When HZO (P2₁/c) is calculated with revTPSS, the theoretical smallest direct gap is 3.825 eV.
We ran vdW-DF3-opt1 on Al₅SiTe₄ (I4/m) and found that its density of electronic states g(E) within roughly 0.2 eV on either side of the Fermi level is 0.280 states/eV per atom.
We ran PET-OMAD-S (machine-learned potential) on PbSn₂MgS₄ (P2/m) (remark: without LO-TO splitting) and found that its highest optical phonon frequency at Γ is 267 cm-1.
We ran DFT (PBEsol) on In2ZnSiO4 (C2/m) and found that its volume per atom is 12.1 Å³ per atom.
We ran EAM (force field) on CoCu₃ (Pmmn) (remark: not the ground state) and found that its volume per atom is 11.8 Å³ per atom.
We ran hybrid DFT (HSE06) on Pd₃Sb₂ (Ibam) and found that its formation energy from the elements is -0.59 eV/atom.
We ran MACE-MPA-0 (machine-learned potential) on MgTiAg4 (Cmmm) (+1.5% uniaxial strain along [100]) and found that its volume per atom is 18.0 Å³ per atom.
We ran DFT-LDA on SnGe₂Br₆ (C2/m) and found that its optical transition energy (median) is 4.682 eV.
As measured, ZrSiO4 (zircon, I41/amd) at ambient pressure has a refractive index of 1.923 (white light). When scheelite-type zirconium silicate (at 12 GPa) is calculated with hybrid DFT (HSE06), the lowest photon energy hν with α ≥ 10 μm⁻¹ is 6.449 eV, the reflectance at 589 nm is 10.26 %, the n(589 nm) is 1.942, the Im(ñ) at 589 nm is 0.000, the n(193 nm) is 2.424 and the Im(ñ) at 193 nm is 0.127.
When Y₂AuPd₃ (P4mm) is calculated with SevenNet-0 (machine-learned potential), the formation energy from the elements is -0.86 eV/atom.
When CdZnSeTe (R3m) is calculated with DFT (PBEsol), the wavenumber of the lowest-lying optical phonon at the Brillouin zone centre (negative if imaginary) is 34.91 cm-1.
We ran DFT (r2SCAN) on BaRhIrSn₂ (I4̄m2) (+1.2% biaxial strain in the (100) plane) and found that its cell length c is 12.17 angstrom, its density is 9.058 g/cm3, its mean nearest-neighbor separation is 2.808 angstrom, its distance from iridium to the closest atom in its first coordination shell is 2.610 angstrom, its distance from Ir to its farthest first-shell neighbor is 2.626 angstrom and its out-of-plane strain normal to (100) is -0.911 %.
We ran SCAN on LiAlSnPbO₆ (R3) (remark: doubtful) and found that its harmonic average of the effective mass of holes over crystal directions is 2.264 m_0.
We ran DFT-LDA on FeMnNi3 (Cmcm) and found that its theoretical band gap is 0.00 eV.
We ran DFT (PBEsol) on titanium orthosilicate (Cmmm) (remark: without LO-TO splitting) and found that its highest optical phonon frequency at Γ is 849 cm-1.
We ran EAM (force field) on Ag4Al5 (P-1) (remark: without LO-TO splitting) and found that its highest optical phonon frequency at Γ is 255 cm-1.
When antiperovskite Fe₃CuN is calculated with TASK, the magnetization M is 1.63 μ_B/atom.
We ran DFT (r2SCAN) on In₄Al₃As₄P₃ (R3m) (at 6 GPa) and found that its relative change in volume ΔV/V0 is -7.079 %.
We ran MACE-MPA-0 (machine-learned potential) on TiTa2C (Cmmm) and found that its volume per atom is 15.1 Å³ per atom.
We ran WC on Fe₂SnSi (P4/mmm) and found that its density of electronic states g(E) within roughly 0.2 eV on either side of the Fermi level is 0.538 states/eV per atom and its avg. Fermi velocity vF is 2.673 10⁵ m/s.
When Zr₄TiMg₅ (P4/mmm) (+2% biaxial strain in the (001) plane, other dimensions held) is calculated with TASK, the theoretical band gap is 0.00 eV.
We ran hybrid DFT (HSE06) on MgMoF₆ (P3̄1c) (-1.6% biaxial strain in the (0001) plane) and found that its a-axis length is 4.987 angstrom, its cell length c is 9.580 angstrom, its density is 3.770 g/cm3, its mean nearest-neighbor separation is 1.958 angstrom, its distance from fluorine to the closest atom in its first coordination shell is 1.952 angstrom and its distance from F to its farthest first-shell neighbor is 1.996 angstrom.
When Hf6InGaN (P3m1) is calculated with DFT (r2SCAN), the bulk modulus is 131 GPa.
We ran rev-vdW-DF2 on Ti3Si (Pm-3n) and found that its formation energy from the elements is -0.46 eV/atom.